We ran DFT (LDA) on the (11-20) surface of InGaZnO4 in R3m (8.2 Å film) and found that its mean NN distance is 1.927 angstrom, its film thickness (nucleus to nucleus) is 6.768 angstrom and its shortest interatomic distance d_min is 1.834 angstrom.
When the (100) surface plane of monoclinic Mg3Zn2O5 in No. 12 (thickness t = 17.5 Å) is calculated with DFT-PBE, the mean NN distance is 2.058 angstrom, the film thickness (nucleus to nucleus) is 16.34 angstrom and the shortest interatomic distance d_min is 1.911 angstrom.
When the (11-20) surface of CoPtNi in P3m1 (3.9 Å film) is calculated with DFT-PBEsol, the mean NN distance is 2.381 angstrom, the film thickness (nucleus to nucleus) is 2.671 angstrom and the shortest interatomic distance d_min is 2.209 angstrom.
We ran DFT-PBEsol on the (100) surface plane of orthorhombic WFeCo2P2 in No. 31 (thickness t = 3.6 Å) and found that its mean NN distance is 2.276 angstrom, its film thickness (nucleus to nucleus) is 2.282 angstrom and its shortest interatomic distance d_min is 2.188 angstrom.
When the (100) surface plane of tetragonal PdAg3 in No. 139 (thickness t = 4.1 Å) is calculated with DFT-PBE, the mean NN distance is 2.782 angstrom, the film thickness (nucleus to nucleus) is 2.387 angstrom and the shortest interatomic distance d_min is 2.778 angstrom.
We ran DFT-PBEsol on the (001) surface plane of monoclinic lithium carbonate (thickness t = 8.4 Å) and found that its mean NN distance is 1.487 angstrom, its film thickness (nucleus to nucleus) is 5.979 angstrom and its shortest interatomic distance d_min is 1.284 angstrom.
We ran PBE+D3(BJ) on a nanosheet of orthorhombic MnFeSeTe in No. 25 (3 ML) and found that its mean NN distance is 2.433 angstrom, its thickness between the outermost atoms is 15.48 angstrom and its average spacing between neighboring layers is 6.024 angstrom.
We ran PBE+D3(BJ) on a nanosheet of tetragonal iron(II) sulfide in No. 129 (4 ML) (remark: doubtful) and found that its mean NN distance is 2.159 angstrom, its thickness between the outermost atoms is 17.16 angstrom and its average spacing between neighboring layers is 4.904 angstrom.